Computed values

| Formula | System | Method | Remark | Oxygen-17 quadrupolar coupling C_Q [MHz] | EFG tensor asymmetry |
|---|---|---|---|---|---|
| amorphous InGaZnO4 (cooled at 3 K/ps) | O atom (bonded to 2 In and 2 Zn at 1.86 to 2.22 Å), defect-free, quenched sample 2 | r²SCAN | such values missed their lab check; a learned potential made the glass | -2.40 | 0.70 |